Q: What does r²SCAN give for the (20-23)[1-210] symmetrical tilt boundary in hexagonal close-packed titanium?
A: The shortest Ti–Ti interatomic distance is 2.51 Å.